Calculated properties

## tetragonal FeNi$_3$Zn$_2$ (P4/mmm)
r2SCAN meta-GGA results
resistivity times mean free path along worst axis: 15.2 ×10⁻¹⁶ Ω m²